DFT results

We ran r²SCAN molecular dynamics on the recoil ejection of AlF from the surface of α-Al2O3(0001) (initially bare) modified by replacing O with 2 F, 7.3 nm⁻² (collective outward surface-normal recoil of 8.921 eV on AlF with its co-shared ligands, 2 Al-O, 3 Al-F and 1 F-Al substrate bonds, Al 1.30 Å below the highest atom, 1.37 nm² cell, 0 K, one trajectory, ejecta = kicked atoms and ligands that came along, less those that separated) (remark: may be off, as the trajectory didn't conserve energy well) and found that its greatest force pulling the departing fragment back is 5.38 eV/Å and its rise of the departing fragment at the greatest force is 0.43 Å.

We ran r²SCAN molecular dynamics on the recoil ejection of AlBr2 from the surface of initially adsorbate-free Al(111) slab with Br added at an areal density of 7.3 nm⁻² (3.434 eV recoil of AlBr2 as a whole along the outward surface normal, 2 Al-Br bonds to the surface, Al 1.27 Å below the highest atom, 0.83 nm² cell, 0 K, single trajectory, departing fragment = kicked atoms plus any ligands still attached, minus any atoms that broke away) and found that its greatest force pulling the departing fragment back is 2.54 eV/Å and its rise of the departing fragment at the greatest force is 1.29 Å.